DFT results

Cs$_3$OI (P6$_3$/mmc)
functional: DFT (PBE)
remark: doubtful
orientationally averaged effective hole mass (harmonic average): 2.885 m0

NbAg$_3$Te$_2$S$_2$ (Cmm2)
functional: DFT (PBEsol)
orientationally averaged effective hole mass (harmonic average): 0.457 m0
modulus of rigidity (Hill average): 14.12 GPa
Hill Young's modulus E$_H$: 36.31 GPa
highest Gamma-point phonon wavenumber of the calculated cell: 388.7 cm^-1
Poisson's ratio (Voigt–Reuss–Hill average): 0.286
longitudinal wave velocity of the polycrystalline aggregate: 2.954 km s⁻¹

Ge2TeSe (Pmc21), sheet, 1 layer
functional: rev-vdW-DF2
orientationally averaged effective hole mass (harmonic average): 0.218 m0

TaY$_2$LaO$_7$ (Cmcm)
functional: r2SCAN meta-GGA
orientationally averaged effective hole mass (harmonic average): 1.954 m0

Sn$_2$ZnCdO$_6$ (R3)
functional: DFT (PBE)
orientationally averaged effective hole mass (harmonic average): 2.589 m0
modulus of rigidity (Hill average): 35.65 GPa
Hill Young's modulus E$_H$: 97.71 GPa
single-crystal elastic constant C11: 246.9 GPa
single-crystal elastic constant C12: 121.9 GPa
single-crystal elastic constant C13: 71.00 GPa

B$_2$O$_3$ (R-3c), sheet, 3-layer stack
functional: rev-vdW-DF2
orientationally averaged effective hole mass (harmonic average): 1.274 m0

HfTeO5 (Pnma)
functional: DFT (PBE)
remark: doubtful
orientationally averaged effective hole mass (harmonic average): 2.003 m0

CdMg$_5$Se$_4$S$_2$ (Cm)
functional: DFT (PBEsol)
orientationally averaged effective hole mass (harmonic average): 0.563 m0
mixing energy relative to Cd$_3$Se$_2$S and Mg$_3$Se$_2$S in the Cmc21 structure: 4.382 meV atom⁻¹

InSbSeTe$_2$ (R3m), sheet, 3-layer stack
functional: revPBE+D3(BJ)
remark: doubtful: the gap is so narrow that the bands may be inverted
orientationally averaged effective hole mass (harmonic average): 0.742 m0

24H-CdI2 (P3m1), sheet, 2 layers
functional: PBE+D3(BJ)
orientationally averaged effective hole mass (harmonic average): 0.631 m0

Al3P2As (P3m1)
functional: PBE+D3(BJ)
orientationally averaged effective hole mass (harmonic average): 0.316 m0

3R-MoSSe (R3m), sheet, 2-layer stack
functional: r2SCAN meta-GGA
orientationally averaged effective hole mass (harmonic average): 1.001 m0

Zn$_2$Ge$_2$As$_3$P (C2)
functional: DFT (PBE)
remark: doubtful: the gap is so narrow that the bands may be inverted
orientationally averaged effective hole mass (harmonic average): 0.053 m0

CdMg3Se2Te2 (Cmm2)
functional: PBE+D3(BJ)
orientationally averaged effective hole mass (harmonic average): 0.326 m0

BiInSe3 (C2/m)
functional: r2SCAN+D3(BJ)
remark: doubtful
orientationally averaged effective hole mass (harmonic average): 0.774 m0

GaIn$_2$AsP$_2$ (Cc)
functional: r2SCAN meta-GGA
orientationally averaged effective hole mass (harmonic average): 0.161 m0
mixing energy relative to Ga$_3$AsP$_2$ and In$_3$AsP$_2$ in the Cc structure: 12.66 meV atom⁻¹

rhombohedral GeTe
functional: DFT (PBEsol)
orientationally averaged effective hole mass (harmonic average): 0.123 m0
expt.: hole mass 0.3 m_e (2e+20 carriers per cm³, density-of-states)

Ga$_2$InAl$_5$Te$_3$Se$_5$ (Pm)
functional: PBE+D3(BJ)
orientationally averaged effective hole mass (harmonic average): 0.288 m0
mixing energy relative to In$_6$Ga$_2$Te$_3$Se$_5$ and Al$_6$Ga$_2$Te$_3$Se$_5$ in the Pm structure: -3.825 meV atom⁻¹

ZrHf$_3$N$_4$Cl$_4$ (Cm)
functional: optB88-vdW
orientationally averaged effective hole mass (harmonic average): 0.982 m0

orthorhombic GeS, sheet, 1-layer-thick film
functional: DFT-LDA
remark: doubtful
orientationally averaged effective hole mass (harmonic average): 0.769 m0

YGaAlN3 (P21)
functional: DFT (PBEsol)
orientationally averaged effective hole mass (harmonic average): 1.347 m0
modulus of rigidity (Hill average): 66.33 GPa
Hill Young's modulus E$_H$: 175.6 GPa
Poisson's ratio (Voigt–Reuss–Hill average): 0.323
longitudinal wave velocity of the polycrystalline aggregate: 7.164 km s⁻¹
shear sound speed (polycrystalline): 3.660 km s⁻¹

ordered TlSe$_{0.5}$S$_{0.5}$ (Ima2)
functional: r2SCAN meta-GGA
orientationally averaged effective hole mass (harmonic average): 0.517 m0
mixing energy relative to TlSe and TlS in the I4/mcm structure: 4.081 meV atom⁻¹

TiSnGe4Si2O16 (Pmm2)
functional: SCAN
orientationally averaged effective hole mass (harmonic average): 1.392 m0

ordered GaP$_{0.4}$As$_{0.6}$ (Imm2)
functional: GLLB-SC
orientationally averaged effective hole mass (harmonic average): 0.168 m0